H-terminated Si(110) (apart from the reaction site), band of the Si-H stretch of SiH bonded to Ge and two Si (one mode per cell) at the reacting site before the step Cl* + H* → HCl(g) (at two bonded surface atoms (Ge-Cl and Ge-H)), in-plane cell area of 1.3 nm² by r2SCAN+rVV10 -> mean length of the stretching bonds 1.492 Å, Cartesian force constant between the bond's two atoms (along the bond) 16.1 eV/Å²
α-cristobalite SiO2(101) with 4.9 single silanols per nm², band of the O-H stretch of weakly hydrogen-bonded OH bonded to Si (the lower in wavenumber of 2 such; one mode per cell) at the reacting site after the step Hf-O-H* + ZrCl4 → Hf-O-ZrCl3* + HCl (earlier: HfCl4 binds at O-H and loses Cl as HCl, then H2O replaces the grafted group's Cl with OH, releasing HCl (three times)), 1.6 nm² cell by rev-vdW-DF2 (remark: the product may have lower forms) -> mean length of the stretching bonds 0.983 Å